Calculated properties

DFT-LDA run on Zn3S2Te [P3m1], +1% biaxial strain in the (0001) plane finished: lattice constant a = 3.958 Å, lattice constant c = 9.561 Å, density = 4.966 g/cm³, mean distance to the nearest neighbour = 2.346 Å, shortest distance from Te to its first shell of neighbours = 2.521 Å, longest distance from Te to its first shell of neighbours = 2.593 Å
DFT (PBEsol) run on LiScCl4, two-dimensional (2D) nanosheet finished: electron affinity = 4.82 eV